Calculated properties

When a (11-2) slab of As4S4 [C2/c] is calculated with r2SCAN+rVV10, the surface energy is 0.18 J/m².

We ran phonons alone in r2SCAN, at 300 K on ordered Zr0.75Ti0.25N [R-3m] and found that its mean free path of electrons at 300 K in r2SCAN is 4.0 nm.

We ran DFT (r2SCAN) on Sr3Ir [Cmcm] and found that its spin polarisation of the current, negative for the minority spin is 0.00 %, its lowest plasma frequency of any direction is 2.11 eV, its highest plasma frequency of any direction is 2.92 eV, its resistivity times mean free path is 30.3 10⁻¹⁶ Ω m², its resistivity times mean free path, along the best axis is 23.5 10⁻¹⁶ Ω m² and its resistivity times mean free path, along the worst axis is 44.0 10⁻¹⁶ Ω m².

We ran DFT (r2SCAN) on ThOs4B4 [P42/n] and found that its free path beyond which half of the heat is carried at 300 K by the Boltzmann equation in r2SCAN is 53.1 nm, its share of the heat-carrying phonons' scattering that is by four-phonon collisions at 300 K by the Boltzmann equation in r2SCAN is 3.6 % and its rise in the lattice thermal conductivity in r2SCAN at 300 K with one isotope of each element is 2.2 %.

We ran Ziman's formula (on r2SCAN's electron-phonon coupling, with PBEsol's spin-orbit correction) on TiTa6Nb2 [P-3m1] and found that its rise of the phonon-limited resistivity with temperature at 300 K in r2SCAN, with any correction for spin-orbit coupling is 0.352 % per K.

We ran DFT (r2SCAN) on La5Ge3 [P63/mcm] and found that its ratio of the second-greatest to the greatest of the three principal plasma energies is 0.85, its share of sunlight that a flat surface absorbs is 51 %, its transmittance of daylight through a film 10 nm thick is 27 %, its plasmonic quality −ε1/ε2 at 250 nm is 0.09, its reflectance at 250 nm is 42 % and its contrast of the reflectance between polarisations at 250 nm is 1 points.

When a (10-13) slab of ScAuSi [P-6m2] is calculated with DFT (r2SCAN), the surface energy is 1.47 J/m².

When Ra2MnTiO5 [Ima2] is calculated with PBEsol+U, on the structure from r2SCAN+U, of the electrons alone, at long wavelengths, the birefringence is 0.114 and the refractive index is 2.302.